Calculated properties

reaction Ti(NH2)CpCl3* → Ti(NH2)CpCl2* + Cl* on N/Ti-terminated TiN(100) / rev-vdW-DF2 (remark: this method missed its lab check) / E_a from the adsorbed reactant 0.77 eV
monoclinic hafnia, F-on-O substitution next to a N-on-O substitution (F_O–N_O), charge +1, spin 1/2, on the O site with 3 Hf at a mean 2.08 Å and the O site with 3 Hf at a mean 2.08 Å, about C1 symmetry, nucleus: O with 3 Hf at 2.06 to 2.16 Å, 2.75 Å from the atom with the most spin / PBEsol on HSE06 geometries (remark: this charge is never the stable one) / Fermi contact hyperfine coupling a_iso of ¹⁷O -3.48 MHz / ¹⁷O anisotropic hfi parameter (A∥ − a)/2 -5.87 MHz / ¹⁷O quadrupolar coupling constant C_Q 0.60 MHz / ∫(ρ↑ − ρ↓) dV over the atom's Voronoi cell 0.036 electrons
CuAu-type GaInAs2, missing Ga atom (V_Ga), (001) layers occupied alternately by In and Ga (in practice a mostly random solid solution), charge q = -3 / r2SCAN meta-GGA (remark: such values missed their lab check, which had only other elements; one k-point can split like atoms by about 0.3 eV) / In 3d binding-energy shift from the defect-free crystal in the initial-state approximation (average of 4 atoms 4.0 Å from the defect center) -0.70 eV / In 3d binding-energy shift from the defect-free crystal in the initial-state approximation (average of 4 atoms 4.1 Å from the defect center) -0.72 eV / Ga 2p binding-energy shift from the defect-free crystal in the initial-state approximation (average of 4 atoms 4.1 Å from the defect center) -0.80 eV
cubic boron phosphide, Li at an interstitial site (Li_i), q = +1, n_def = 1 × 10²⁰ cm⁻³, no scattering by free carriers / HSE06 (partly with r2SCAN force constants) + T-matrix and Boltzmann transport (remark: the same calculation in r2SCAN missed its lab check on dopants that give free carriers) / reduction in lattice thermal conductivity at 300 K 24 % / additional thermal resistivity at 300 K 0.58 m K/kW
HfAuGa (space group P-6m2), r2SCAN structure / HSE06 + Boltzmann transport with a constant relaxation time (remark: the same calculation in r2SCAN missed its lab check on Hall coefficients for a constant mean free path; the mean Hall coefficient's sign depends on the scattering that is assumed) / weak-field ordinary Hall coefficient at 295 K with the magnetic field along the a axis 21.7 ×10⁻¹⁰ m³/C / normal Hall coefficient at 295 K in a weak magnetic field parallel to c (negative for n-type conduction) 49.0 ×10⁻¹⁰ m³/C / ordinary ⟨R_H⟩ (295 K, B → 0, orientation average) 30.8 ×10⁻¹⁰ m³/C
amorphous-phase SiO2, one HF molecule, at one supercell's bottleneck, ringed by 10 Si and 10 O atoms and centred 2.34 Å from the nearest atom of the empty host, with a closest H–O contact of 1.68 Å / transition-state theory on r2SCAN+rVV10 (remark: not checked against measurements; a learned potential made the glass; may hold only below about 10^4 Pa; uncertain by an order of magnitude or more; a real film may be far more permeable) / log₁₀ gas permeability in mol·m/(m²·s·Pa), that cell, dilute limit, 25 °C -15.4
alpha-Al2O3 (space group R-3c), interstitial Cu, in its lowest form at each charge / r2SCAN meta-GGA (remark: not checked against measurements) / defect relaxation volume in charge state +2 at E_F = E_VBM 12.2 Å^3 / relaxation volume in charge state +2 with the Fermi level at the conduction band minimum 28.1 Å^3
barium interstitial in amorphous SiO2, defect charge +2, E_F at mid-gap, mean over cells (lowest-energy site in each) / DD-PBE0 on r2SCAN geometries (remark: not checked against measurements; a learned potential made the glass) / solution energy relative to a free Ba atom -5.87 eV
BHI2 adsorbate on Cu(111) / r2SCAN+rVV10//rev-vdW-DF2 (remark: the same calculation in rev-vdW-DF2 missed its lab check; some starts fell apart, so it may be short-lived) / binding energy to the surface (negative if bound) -0.88 eV / formation energy referenced to gas-phase HI, BH3 and H2 -2.14 eV
amorphous In-Ga-Zn oxide (In:Ga:Zn = 1:1:2), Zn atom (bonded to 4 O; 3.76 Å from the defect) at interstitial H (charge +1; as a hydroxyl; nearest metals Ga at 2.4 Å, Zn at 2.5 Å, Zn at 2.6 Å, Zn at 2.8 Å and Ga at 2.9 Å) / r2SCAN meta-GGA (remark: not checked against measurements; a learned potential made the glass; without the cell's charged background, about 0.2 eV higher per unit of positive charge; with the core hole its sign may differ) / Zn 1s binding energy shift in the initial-state approximation, relative to the Zn mean in the pristine film 0.04 eV / initial-state contribution to the Zn 1s binding energy shift, referenced to the same atom with no defect present -0.12 eV
non-crystalline In-Zn oxide of metal composition In:Zn = 1:5, O atom (bonded to 1 In and 3 Zn; 3.26 Å from the defect) at an O vacancy (charge +2; the missing O was bonded to 2 In and 2 Zn; nearest metals In at 1.8 Å, Zn at 2.2 Å, Zn at 2.5 Å, In at 2.9 Å and Zn at 3.2 Å) / LAK on r2SCAN geometries (remark: such values missed their lab check; a learned potential made the glass) / C_Q(¹⁷O) 3.46 MHz
4H-silicon carbide, As-on-Si substitution next to a missing Si atom (As_Si–V_Si), 4H polytype, charge -2, spin 1/2, on the quasi-cubic site of Si and the quasi-cubic site of Si, about C1 symmetry, nucleus: Si with 4 C at 1.83 to 1.90 Å, 1.83 Å from the atom with the most spin / DD-PBE0 on HSE06 geometries (remark: the isotropic part lacks core polarization) / ²⁹Si isotropic hf coupling (A_xx + A_yy + A_zz)/3 30.0 MHz / anisotropic HF interaction constant b for ²⁹Si (defined by A∥ = a + 2b) 0.70 MHz
vacancy-compensated Ca-doped Pca2₁ Hf0.5Zr0.5O2, Ca on 3.12% of cation sites and vacancies on 1.56% of O sites, epitaxial constraint: polar phase (111), biaxial strain -2%, orientation of lowest energy for this phase, 1 SQS, Zr16Hf15CaO63 / DFT-LDA (remark: not checked against measurements) / shortest axis of the pseudocubic unit cell 4.973 Å / b_pc (a_pc ≤ b_pc ≤ c_pc) 5.005 Å / long-axis lattice parameter of the pseudocubic cell 5.153 Å
polar orthorhombic (Pca21) ZrO2 with Ga on 6.25% of the cation sites and compensating vacancies on 1.56% of the O sites, stress-free, one quasi-random Zr30Ga2O63 cell, single domain, axis 1 the long one and 3 along the polarization as counted from fluorite / r2SCAN+rVV10 (remark: not checked against measurements) / piezoelectric stress constant e33 -1.33 C m⁻² / piezoelectric stress constant e31 -1.30 C m⁻² / piezoelectric stress constant e32 -2.01 C m⁻² / piezoelectric stress constant e15 -0.20 C m⁻² / piezoelectric stress constant e24 1.00 C m⁻²
the reaction Ir(acac)3* + H* → Ir(acac)2* + Hacac* on Ir(111), Hacac: acetylacetone (enol), acac: acetylacetonate / optB88-vdW//rev-vdW-DF2 (remark: this method puts whole depositions too far uphill) / energy of reaction with all species adsorbed separately -0.87 eV
the reaction CH2CHC* → CHCHC* + H* on Rh(211) / harmonic transition-state theory on rev-vdW-DF2 (remark: this method missed its lab check on barriers) / lg(k_fwd/s⁻¹) at 200 °C 10.5 / lg(k_fwd/s⁻¹) at 300 °C 11.0 / lg(k_fwd/s⁻¹) at 400 °C 11.3 / lg(k_rev/s⁻¹) at 300 °C, site-normalised, unit coverages 7.7